DFT results

Se vacancy in Cd4TeSe3 [P-43m] was studied in r2SCAN+rVV10 with HSE06 band edges (remark: further charges may be stable), where its ε(2+/0) − E_v equals 0.90 eV and its E_c − ε(2+/0) equals 0.50 eV. Interstitial N in alpha-Ge3N4 (Δμ from equilibrium with the host's decomposition products) was studied in r2SCAN with HSE06 band edges (remark: further charges may be stable), where its midgap formation energy equals 4.17 eV. Cr replacing Zn in orthorhombic Cu2GeS2Se2Zn [Pmn21, No. 31] was studied in r2SCAN with HSE06 band edges (remark: further charges may be stable), where its ε(+/0) − E_v equals 0.60 eV, its E_c − ε(+/0) equals 0.85 eV, its ε(0/−) − E_v equals 1.25 eV and its E_c − ε(0/−) equals 0.21 eV. Within r2SCAN, monoclinic NdP5(100) surface [P21/m, No. 11] (outermost layer Nd, subsurface 3 P, from the bulk band edges) (remark: 4f levels left out) is found to have a valence band maximum below the vacuum level of 3.90 eV. A neutral vacant S site in tetragonal Ag6GeO8S [I41/amd, No. 141] (S-rich) was studied in r2SCAN, where its defect formation energy without geometry optimisation equals 13.23 eV. F replacing O in tetragonal La4O7Se3Si2 [I41/amd, No. 141] (32i site at (0.12, 0.11, 0.04)) was studied in r2SCAN with HSE06 band edges, where its PL FWHM (300 K, hole capture, initial charge -1) equals 0.63 eV. Al replacing Zn in orthorhombic N3TaZn2 [Cmc21, No. 36] (Δμ from equilibrium with the host's decomposition products) was studied in r2SCAN with HSE06 band edges, where its formation energy (charge +1, Fermi level at VBM) equals -1.72 eV and its formation energy (charge -1, Fermi level at VBM) equals 4.71 eV. tetragonal Ga3Rh(111) surface [P42/mnm, No. 136] (outermost layer a half layer of Ga, subsurface Ga) was studied in r2SCAN, where its outward displacement of the outermost Ga atoms relative to the slab centre equals -0.41 Å. Within r2SCAN, Gd2Mo3O12 [C2/c] is found to have a net magnetic moment μ of 0.82 Bohr magnetons per atom. The (111) surface of vacancy-ordered double perovskite Cs2TeBr6 [Fm-3m] (ending in CsBr3 over Te) was studied in r2SCAN+rVV10, where its surface energy σ equals 0.15 J/m^2. The (010) surface of CuAlSeS [Cc] (ending in Cu over AlSeS, from the bulk band edges) was studied in r2SCAN, where its electron affinity χ equals 3.61 eV. Within r2SCAN, tetragonal Al4Fe8U(101) surface [I4/mmm, No. 139] (outermost layer UFe2Al2, subsurface Fe) is found to have a vacuum work function of 3.98 eV. Within r2SCAN, orthorhombic Al6Fe6Ti(011) surface [Immm, No. 71] (outermost layer a half layer of Fe, subsurface 2 Al) is found to have a vacuum work function of 4.14 eV. O vacancy in Bi2O2S [Pnnm] was studied in HSE06 (remark: further charges may be stable), where its ε(2+/0) − E_v equals 1.50 eV and its E_c − ε(2+/0) equals 0.08 eV. Within r2SCAN, the (010) surface of Zr2CO [C2/c] (ending in O (out of Zr2CO) over Zr2C (out of Zr2CO) and Zr2CO) is found to have an outward displacement of the outermost O atoms relative to the slab centre of -0.28 Å. orthorhombic CaIn2Y3(211) surface [Pmma, No. 51] (outermost layer YIn, subsurface CaY) was studied in r2SCAN, where its surface energy σ equals 0.99 J/m^2. Va_Sc-mediated Sn_Sc diffusion in bixbyite O3Sc2 (q=-2) was studied in r2SCAN (remark: this method missed its lab check), where its migration barrier in all three dimensions equals 2.79 eV. tetragonal As4CdGe2Zn(001) surface [I-4, No. 82] (outermost layer a half layer of As, subsurface ZnGe, from the bulk band edges) was studied in HSE06, where its electron affinity χ equals 4.62 eV. Within r2SCAN+rVV10, monoclinic CaGe3S4 [Pm, No. 6] is found to have an average volume per atom of 20.6 Å3/atom. monoclinic As3Bi4S(100) surface [Pm, No. 6] (outermost layer 2 As, subsurface 2 Bi) was studied in r2SCAN+rVV10, where its vacuum work function equals 5.35 eV. Within r2SCAN+U, the (100) surface of Sr2Ni(PO4)2 [P21/c] (ending in half a plane of Sr2O2 over PO, from the bulk band edges) is found to have a valence band maximum below the vacuum level of 5.17 eV. F replacing S in tetragonal GeS2 [I-42d, No. 122] (under the most favorable growth conditions for the defect) was studied in r2SCAN with HSE06 band edges, where its midgap formation energy equals 1.21 eV. Fe replacing Al in orthorhombic AlLa3O6 [Cmc21, No. 36] was studied in r2SCAN with HSE06 band edges, where its unpaired electron number in the q = +3 state equals 2, its unpaired electron number in the q = +2 state equals 3, its unpaired electron number in the q = +1 state equals 4, its unpaired electron number in the q = 0 state equals 5, its unpaired electron number in the q = -1 state equals 4 and its unpaired electron number in the q = -2 state equals 3. Within r2SCAN, tetragonal C4Y3(101) surface [P4/mnc, No. 128] (outermost layer YC, subsurface YC, C and YC) is found to have a vacuum work function of 3.12 eV. orthorhombic HfNTi(110) surface [Cmmm, No. 65] (outermost layer a half layer of N, subsurface Hf) was studied in r2SCAN, where its vacuum work function equals 4.42 eV. Within r2SCAN+rVV10, monoclinic F8GeSn2 [C2/m, No. 12] is found to have an out-of-plane distance between a layer's outermost nuclei of 3.00 Å, an interlayer spacing in the crystal of 5.12 Å and a minimum interatomic separation between neighbouring layers of 3.17 Å. Within r2SCAN+rVV10 with HSE06 band edges, a S-on-W antisite defect in monoclinic S3SeW2 [Pm, No. 6] (1b (0.49 0.5 1.0), allowed μ_i giving the lowest defect E_form) is found to have a midgap formation energy of 4.23 eV. Within r2SCAN, the (101) surface of PdPb2 [I4/mcm] (ending in Pb over Pd) is found to have a vacuum work function of 3.99 eV. Within r2SCAN with HSE06 band edges, a vacant Mg site in trigonal Mg2SSe [P3m1, No. 156] (at (0, 0, 0), Wyckoff 1a) is found to have an ε(−/2−) − E_v of 2.15 eV and an E_c − ε(−/2−) of 1.71 eV. Within DD-RSH-CAM, a vacant Te site in orthorhombic CdCsErTe3 [Cmcm, No. 63] (at (0, 0.38, 0.54), Wyckoff 8f) (remark: further charges may be stable; 4f levels left out) is found to have an ε(2+/0) − E_v of 0.90 eV and an E_c − ε(2+/0) of 1.65 eV. Within r2SCAN with HSE06 band edges, a Ta interstitial in 4H-CSi is found to have an unpaired electron number in the q = +5 state of 0.00, an unpaired electron number in the q = +4 state of 1, an unpaired electron number in the q = +3 state of 0.00, an unpaired electron number in the q = +2 state of 1, an unpaired electron number in the q = 0 state of 1 and an unpaired electron number in the q = -1 state of 0.00. Within r2SCAN with HSE06 band edges, a vacant Sc site in 2H-CuO2Sc [P63/mmc, No. 194] (remark: further charges may be stable) is found to have a zero-phonon transition energy for electron capture by the q = -2 defect of 2.63 eV, a Franck-Condon shift d_FC for capture of an electron by a center of charge -2 of 0.54 eV, an average phonon energy for electron capture in charge state -2 of 64 meV, a HR factor S, lower limit (e⁻ capture, charge state -2) of 8.4, a classical electron capture barrier ΔE_b (initial charge -2) of 2.01 eV and a luminescence band maximum for radiative capture of an electron by the defect with charge -2 of 2.09 eV.